We ran HSE on the (100) surface of half-Heusler ScNiBi (Ni-terminated, with ScBi beneath, from the bulk band edges) and found that its VBM depth below vacuum is 3.56 eV.
We ran r²SCAN on the (011) surface of BaAgP$_3$O$_9$ (space group No. 19) (BaO-terminated, with O beneath) and found that its half the trace of the surface stress tensor (tensile positive) is -0.1 N/m.